Simulation summary

Zr2Sb (I4/mmm), (100) surface, 6.1 Å film by DFT-r2SCAN => density of states within about 0.2 eV of the Fermi energy 1.315 states/eV per atom
Hf2Zr2C (C2/m, monoclinic) by DFT-PBEsol => Debye temperature from elastic wave velocities 317.1 K
In2Ga2P3As (Fmm2, orthorhombic), Sn_{Ga} center, 1 in every 8 substituted by DFT (LDA) (remark: doubtful: it includes the strain energy of another functional's geometry) => ΔE_sub 1.3 eV
LiMgN(1 1 0) slab (F-43m, cubic), film thickness 8.8 Å by DFT-HSE06 => electron affinity 2.4 eV
Hg8S6TeSe (Cm, monoclinic) by DFT-PBEsol => formation energy -0.2 eV atom⁻¹
Pb3SnO6 (R-3, rhombohedral) by DFT-PBEsol => hole eff. mass (directional harmonic avg.) 1.517 m_e, Voigt–Reuss–Hill shear modulus 50.26 GPa, Young's modulus (Voigt–Reuss–Hill average) 130.0 GPa, c11 190.4 GPa, c12 97.70 GPa
Cd2HgS2Se (Cmc21, orthorhombic) by DFT-r2SCAN => CBM effective mass 0.09 m_e
Ta3Nb5N12 (Pm) by PET-OMAD-S (machine-learned potential) (remark: doubtful: the cells may differ in a second way, such as a distortion that only some of them made, so their differences needn't come from the stated change) => mixing energy relative to Ta2N3 and Nb2N3 in the Pnma structure -1.775 meV per atom
MgVO3 (Cmcm, orthorhombic), Sc_{V} center, 1 in every 8 substituted by r²SCAN+rVV10 (remark: doubtful: the cell's symmetry or starting geometry may have kept it from a lower structure) => ΔE_sub -1.1 eV
ordered Hf0.25Ti0.75N (I4/mmm, tetragonal) by DFT-r2SCAN => lattice parameter along the a axis 4.328 Å, length of lattice vector c 8.632 Å
Mn2CoAl2B2(1 0 0) slab (Cmmm, orthorhombic), film thickness 4.3 Å by DFT-HSE06 (remark: doubtful: it includes the strain energy of another functional's geometry) => surface energy γ 1.7 J m-2
WCoNi2(1 0 0) slab (I4/mmm, tetragonal), film thickness 3.5 Å by HSE03 (remark: doubtful: the cells may be in different spin or electronic states, so their differences needn't come from the stated change) => density of states within about 0.2 eV of the Fermi energy 0.776 states/eV per atom